{"compound": "PdSe₂ (palladium diselenide)", "space_group": "Pa3̄", "system": "(001)-oriented surface, d_slab = 6.1 Å", "method": "LDA", "near-Fermi-level density of states (DOS, window half-width ≈ 0.2 eV) [states/eV per atom]": 0.248}
{"compound": "Zr₃VC₂N₂", "space_group": "C2/m", "method": "PBE", "unit-cell parameter a [Å]": 5.566, "unit-cell parameter b [Å]": 3.212, "lattice parameter c [Å]": 10.53, "density ρ [g/cm³]": 6.747, "avg. NN distance r_NN [Å]": 2.235, "average distance d_avg from Zr to the 6 nearest atoms [Å]": 2.295}
{"compound": "WN (tungsten mononitride)", "space_group": "P6₃/mmc", "system": "(101̄0)-oriented surface, d_slab = 4.9 Å", "method": "PET-OMat-S (machine-learned potential)", "E_surf [J m⁻²]": 0.80}
{"compound": "Ta3NbAs3P", "space_group": "C2", "system": "Ti substituting for Nb, 1 in 4", "method": "PBE", "remark": "doubtful", "substitutional energy [eV]": -0.15}
{"compound": "(010)-oriented ordered Mg₀.₇₅Zn₀.₂₅O surface", "space_group": "C2/m", "system": "d_slab = 7.5 Å", "method": "rigid-ion Morse (force field)", "E_surf [J m⁻²]": 2.00}
{"compound": "TiNbGe₄", "space_group": "Amm2", "system": "neutral interstitial C atom (Cᵢ), 30-atom simulation cell", "method": "rev-vdW-DF2", "near-Fermi-level density of states (DOS, window half-width ≈ 0.4 eV) [states/eV per atom]": 0.499}
{"compound": "LaYO3", "space_group": "P3m1", "method": "PBEsol", "unit-cell parameter a [Å]": 3.782, "lattice parameter c [Å]": 5.917}
{"compound": "Cu2CoSnS4", "space_group": "I-42m", "system": "neutral Co-on-Cu antisite, 32-atom cell, from the pure elements", "method": "MACE-MPA-0 (machine-learned potential)", "formation energy E_f [eV]": 0.39}
{"compound": "L11 PtCu", "system": "neutral Pt-on-Cu antisite defect (PtCu), Pt-rich environment, 32 atoms per supercell", "method": "PBE", "formation energy E_f [eV]": 0.04}
{"compound": "(101̄0)-oriented RhCo surface", "space_group": "R3̄m", "system": "d_slab = 4.6 Å", "method": "PBE", "electron work function [eV]": 4.75}
{"compound": "HgAlInS₂Se₂", "space_group": "C2", "system": "Ag replacing Hg (AgHg), 1-in-5 replacement", "method": "PBE", "unit-cell parameter a [Å]": 8.065, "unit-cell parameter b [Å]": 11.19, "lattice parameter c [Å]": 5.717, "average distance from the dopant site to its 4 nearest neighbors [Å]": 2.582, "change in cell volume per atom [%]": -0.450}
{"compound": "(112̄0)-oriented trigonal magnesium bismuthide surface", "system": "d_slab = 4.7 Å", "method": "HSE03", "calculated VBM–CBM gap [eV]": 1.26, "experiment": "Mg3Bi2 (amorphous): optical gap 0.26 eV (film, 85 K, as deposited, unannealed, optical absorption)"}
{"compound": "(112̄0)-oriented CdMnS₂ surface", "space_group": "R3m", "system": "d_slab = 8.2 Å", "method": "PBEsol", "remark": "not the ground state", "maximum local spin moment [μB]": 4.187}
{"compound": "HfTiGe2O8", "space_group": "P-1", "method": "PBEsol", "volume [Å3/atom]": 10.4}
{"compound": "ordered Ga₀.₆Al₀.₄Sb", "space_group": "R3m", "method": "PBE", "remark": "doubtful: it includes the strain energy of another functional's geometry", "ΔH_f [eV per atom]": -0.15}
{"compound": "ordered Sn₀.₅Si₀.₅O₂", "space_group": "Pmn2₁", "method": "PBE0@PBE", "calculated VBM–CBM gap [eV]": 4.61}
{"compound": "(010)-oriented LiCa₄GaAs₄ surface", "space_group": "Cm", "system": "d_slab = 8.5 Å", "method": "HSE06@PBE", "calculated E_g^dir [eV]": 1.001}
{"compound": "GeSi5N8", "space_group": "Pm", "system": "neutral N vacancy (site 5 of 8), 28-atom cell, from the pure elements", "method": "PET-OMat-S (machine-learned potential)", "formation energy E_f [eV]": 4.96}
{"compound": "Cu2ZnPbS4", "space_group": "I-4", "system": "(100) surface, 8.3 Å film", "method": "revPBE+D3(BJ)", "electron work function [eV]": 4.49}
{"compound": "AlBN2", "space_group": "Cm", "method": "PBE", "unit-cell parameter a [Å]": 5.705, "unit-cell parameter b [Å]": 2.723, "lattice parameter c [Å]": 4.849, "density ρ [g/cm³]": 2.987, "avg. NN distance r_NN [Å]": 1.593, "cell angle beta (conventional cell) [deg]": 103.7}
{"compound": "MgZnAl4Se8", "space_group": "F-43m", "method": "HSE06", "remark": "doubtful: it includes the strain energy of another functional's geometry", "excess enthalpy over a mechanical mixture of Fd3̄m ZnAl₂Se₄ and Fd3̄m MgAl₂Se₄ [meV/atom]": 1.274}
{"compound": "Ta₃Al₅", "space_group": "Pmmm", "system": "Sn replacing Al (SnAl) (site 1 of 4), 5% Sn doping", "method": "PBE", "near-Fermi-level density of states (DOS, window half-width ≈ 0.4 eV) [states/eV per atom]": 0.504}
{"compound": "2H-SnS2", "space_group": "P-3m1", "system": "sheet, 1 layer", "method": "HSE06@PBE", "calculated E_g^dir [eV]": 2.660, "experiment": "bulk SnS2 (CdI2 type (C6), P-3m1): smallest direct gap 2.88 eV (direct transition, optical absorption)"}
{"compound": "(100)-oriented NbWSi₄ surface", "space_group": "Cmmm", "system": "d_slab = 4.6 Å", "method": "PBEsol", "E_surf [J m⁻²]": 2.28}